Simulation summary

r2SCAN on r2SCAN+rVV10 geometries run on α-cristobalite SiO2(101) surface with 4.9 single silanol groups per nm², O atom (in C4H12NO3Si; bonded to 2 O) of the adsorbed product of the step O-SiMe2(NMe2)* + O3 → O-SiMe(NMe2)(CH2-OOOH)* (earlier: SiMe2(NMe2)2 binds at O-H and loses NMe2 as HNMe2), areal coverage of 0.61 per square nanometer (remark: the product may have lower forms; less sure, as electrons probably drifted into a level that the hole pulls down) finished: Bader charge on O in the core-hole state, including the charge of the hole = 0.01 e, Bader electrons gained by the adsorbate upon core-hole creation (overestimates the charge transfer) = 0.10